{"formula": "amorphous InGaZnO4 (cooled at 3 K/ps)", "case": "In atom (bonded to 6 O; 3.32 Å from the defect) at an O vacancy holding one H (charge +1; as H on metal; the missing O was bonded to 3 In and 1 Zn; nearest metals Zn at 2.0 Å, In at 2.0 Å, In at 2.7 Å, In at 3.1 Å and Ga at 3.3 Å)", "xc": "HSE06 on r2SCAN geometries", "remark": "such values missed their lab check, which had only other elements; a learned potential made the glass", "¹¹⁵In nuclear quadrupole coupling constant (C_Q) [MHz]": -212}
{"formula": "amorphous multicomponent oxide with In, Ga and Zn cations in a mole ratio of 3:2:1", "case": "In atom (bonded to 6 O; 3.74 Å from the defect) at an O vacancy holding one H (charge -1; as H on metal; the missing O was bonded to 2 In, 1 Ga and 1 Zn; nearest metals Ga at 2.1 Å, In at 2.1 Å, Zn at 2.4 Å, In at 2.5 Å and In at 3.6 Å)", "xc": "HSE06 on r2SCAN geometries", "remark": "such values missed their lab check, which had only other elements; a learned potential made the glass; metals trap two of the electrons, and in HSE06 such forms are almost never as stable as charge +1; includes a lasting rearrangement of the glass", "¹¹⁵In nuclear quadrupole coupling constant (C_Q) [MHz]": 147}
{"formula": "breakdown of Ti(HI)NI2 already adsorbed on N/Ti-terminated TiN(100) into TiNI2* and HI*", "xc": "harmonic transition-state theory on RPBE//rev-vdW-DF2", "log10 of the reverse rate coefficient in s⁻¹ per surface site at 300 °C, for unit coverages of the reacting species": 9.6}
{"formula": "dissociation of Mo(PF3)3⁺ into Mo(PF3)2⁺ and PF3 in the gas phase", "xc": "ωB97M-V//ωB97X-D3(BJ)", "remark": "not checked against measurements; far from the other functionals; a ground state's spin is unsure", "dissociation energy at 0 K [eV]": 1.20}
{"formula": "gas-phase reaction MoO2Br2 + Si(CH3)(OSiH3)3 → MoO2(CH3)Br + SiBr(OSiH3)3", "case": "second reactant: a molecular model of a methyl; surface modeled: a low-k organosilicate", "xc": "ωB97M-V//ωB97X-D3(BJ)", "remark": "not checked against measurements", "heat of reaction ΔH at 298 K [kJ/mol]": 37.8, "ΔG of reaction at 100 °C and 1 bar [kJ/mol]": 28.9, "ΔG of reaction at 200 °C and 1 bar [kJ/mol]": 27.0, "ΔG of reaction at 300 °C and 1 bar [kJ/mol]": 25.1, "ΔG of reaction at 400 °C and 1 bar [kJ/mol]": 23.2}
{"formula": "amorphous multicomponent oxide with In, Ga and Zn cations in a mole ratio of 1:2:1", "case": "Ga atom (bonded to 4 O; 3.64 Å from the defect) at an O vacancy holding two H (charge 0; as two H on metals; the missing O was bonded to 1 Ga and 3 Zn; nearest metals Zn at 1.7 Å, Zn at 1.9 Å, Zn at 1.9 Å, Ga at 2.4 Å and In at 3.5 Å)", "xc": "DFT-r2SCAN", "remark": "not checked against measurements; a learned potential made the glass; includes a lasting rearrangement of the glass; with the core hole its sign may differ", "Ga 1s binding energy shift without final-state effects, relative to the Ga average in the defect-free film [eV]": 0.18, "initial-state ΔBE(Ga 1s) vs. the same atom without the defect [eV]": 0.01}
{"formula": "the gas-phase reaction Ru(C2H5)Cp(CO)2 + SiCl(OSiH3)3 → RuCpCl(CO)2 + Si(OSiH3)3(CH2CH3)", "case": "second reactant: a molecular model of a chloride; surface modeled: silica", "xc": "PW6B95-D3(BJ)//ωB97X-D3(BJ)", "remark": "not checked against measurements", "singlet TS enthalpy at 298 K with respect to the isolated reactants (step 2 of 2) [kJ/mol]": 113.1}
{"formula": "wurtzite gallium nitride", "sg": "#186", "case": "Mg interstitial (Mg_i), net charge +2 e", "xc": "DFT-r2SCAN", "minimum principal value of the onsite force-constant tensor Φii of the magnesium atom [eV/Å²]": 12.3, "on-site force constant of Mg along the intermediate principal axis [eV/Å²]": 18.2, "on-site force constant of Mg along the stiffest direction [eV/Å²]": 18.2}
{"formula": "P21/c Hf0.5Zr0.5O2 co-doped with 3.12% Al on the cation sublattice and 1.56% F on the anion sublattice", "case": "cell and ions relaxed to zero stress, single Zr16Hf15AlO63F SQS cell", "xc": "DFT-HSE06", "remark": "not checked against measurements", "average ion-clamped dielectric constant ε∞": 4.33}
{"formula": "rutile TiO2 with 1 Sc for Ti and 1 P for Ti in 8 formula units", "case": "lowest arrangement found, stress-free, space group Cm", "xc": "DFT-PBEsol", "remark": "not checked against measurements", "lowest zone-center optical phonon frequency of the 24-atom cell without LO-TO splitting [cm⁻¹]": 20, "highest Γ-point optical phonon frequency (24-atom cell, without LO-TO splitting) [cm⁻¹]": 895}
{"formula": "trimethylchlorosilane (TMCS) adsorbed on clean Rh(111)", "case": "coverage 1.01 × 10¹⁴ cm⁻², molecular state", "xc": "r2SCAN+rVV10", "remark": "at best metastable, as a reacted form is lower in r2SCAN+rVV10", "net atoms-in-molecules (Bader) charge on the adsorbate [e]": 0.05, "ΔΦ_ads [eV]": -1.27}
{"formula": "P21/c phase of HfO2", "case": "in-plane lattice fixed to the polar phase's (001) plane at -3% biaxial strain, most stable orientation of this phase", "xc": "DFT-r2SCAN", "remark": "not checked against measurements", "energy referenced to the polar Pca21 film [meV per formula unit]": -55.1}